Calculated properties

PBE0 gives PbCd4S3Se2 (space group R3m) a calculated band gap of 2.24 eV.

DFT (r2SCAN) predicts that Hf2S (space group P6_3/mmc, hexagonal) (uniaxial [1-100] strain of -2.4%) has a mean atomic volume of 19.2 Å³ per atom.

DFT (r2SCAN) gives SrCrFeP2 (space group I-4m2, tetragonal) a mean atomic volume of 17.5 Å³ per atom.

r2SCAN-L predicts that Zr3N (space group P6_322, hexagonal) (lattice parameters set to Ti3N values) has a density of states within about 0.2 eV of the Fermi energy of 0.971 states/eV per atom.

DFT-PBEsol predicts that Ca3NbAu4 (space group P4/mmm, tetragonal) has a B0 of 75 GPa.

DFT-PBEsol gives Zr2TiPd2Ni2As4 (space group Pm) (+3% biaxial strain in the (001) plane, other dimensions held) a strain energy of 26.72 meV atom⁻¹ and an average of the two in-plane principal stresses (tension taken as positive) of 8.254 GPa.

DFT (LDA) gives ScIn6GaN8 (space group P3m1, trigonal) a calculated direct band gap of 0.348 eV.

DFT (LDA) gives CdHgSTe (space group P3m1, trigonal) a VRH shear modulus G of 14.36 GPa, an E_VRH of 39.45 GPa, an elastic stiffness coefficient c11 of 72.11 GPa, an elastic stiffness coefficient c12 of 43.88 GPa, an elastic stiffness coefficient c13 of 37.47 GPa and an elastic stiffness coefficient c33 of 86.58 GPa.

DD-r2SCANH gives Y2C3N6 (space group C2/m, monoclinic) (-1.2% equibiaxial strain in (001)) a calculated direct band gap of 4.443 eV.

rev-vdW-DF2 gives LaH2Br (space group R-3m) (+0.75% shear strain between [11-20] and [0001]) a harmonic average of the effective mass of holes over crystal directions of 0.606 m_0, a strain energy of 0.033 meV atom⁻¹ and a shearing stress (τ) of 0.081 GPa.

DFT (LDA) predicts that Fe2Ir5Ni2Si (space group P4/mmm, tetragonal) has a calculated band gap of 0.00 eV.

DFT-PBEsol gives AgHF2 (space group P6_3/mmc, hexagonal) (+2.4% equibiaxial strain in (0001)) (remark: doubtful) a harmonic average of the effective mass of holes over crystal directions of 4.465 m_0.

DFT-PBEsol gives TaZnAl2 (space group I-4m2, tetragonal) a longitudinal sound velocity vl (polycrystalline) of 5.598 km/s, a vt (polycrystal) of 3.305 km/s and a Debye temperature from elastic constants of 438.7 K.

DFT-PBEsol gives Co2Pt2Cu3 (space group C2/m, monoclinic) a density of states within about 0.2 eV of the Fermi energy of 0.994 states/eV per atom, a DOS spin polarization near EF of -60.35 %, a VRH shear modulus G of 76.14 GPa, an E_VRH of 203.5 GPa, a maximum local spin moment of 1.690 μB and a νH of 0.336.

vdW-DF2 gives Cr13CoIr2 (space group P4/mmm, tetragonal) (remark: doubtful: it includes the strain energy of another functional's geometry) a ΔEf of 0.11 eV per atom.

hybrid DFT (HSE06) predicts that MgHfZn (space group P4/nmm, tetragonal) has a mean atomic volume of 19.6 Å³ per atom.